Calculated properties

Crystal  Space group  Case  Functional  Remark  Result
CdHgSTe  P4/mmm  lattice fixed to that of PbHgSTe  DFT-PBEsol  doubtful  D(E) averaged from about 0.2 eV below to about 0.2 eV above E<sub>F</sub> 0.272 states/eV per atom; average v<sub>F</sub> 7.634 10⁵ m/s
gamma-HMnO<sub>2</sub>  -  -  DFT-r2SCAN  doubtful: the k-points may have missed a band edge, or a crossing of bands  calculated minimum vertical band gap 1.424 eV
ordered Sc<sub>0.75</sub>Ga<sub>0.25</sub>N  P4/mmm  -  DFT-PBEsol  -  G<sub>Hill</sub> 150.4 GPa; E<sub>Hill</sub> 364.7 GPa; elastic constant C<sub>11</sub> 424.5 GPa; elastic constant C<sub>12</sub> 76.93 GPa; elastic constant C<sub>13</sub> 128.4 GPa; elastic constant C<sub>33</sub> 383.7 GPa
thortveitite-type magnesium pyroarsenate  -  +2% [100] uniaxial strain, lateral dimensions fixed  DFT-PBE  -  energy difference ΔE with respect to the unstrained lattice 1.864 meV/atom; longitudinal stress in uniaxial tension (+) or compression (−) 2.686 GPa
FeIr  R-3m  +3% isotropic strain within the (0001) plane  DFT-PBEsol  -  magnetic moment per atom 0.00 μB/atom
marcasite-type FeP2  Pnnm  +4.5% biaxial strain in the (001) plane  MACE-MPA-0 (machine-learned potential)  without LO-TO splitting  highest optical phonon frequency at Γ 362 1/cm
Be<sub>3</sub>MnAu<sub>3</sub>Hg  R3  +3% isotropic strain within the (0001) plane  DFT-PBEsol  -  calculated E<sub>g</sub> 0.00 eV
SnSiGe  Cm  -  GFN1-xTB (tight binding)  without LO-TO splitting  highest optical phonon frequency at Γ 378 1/cm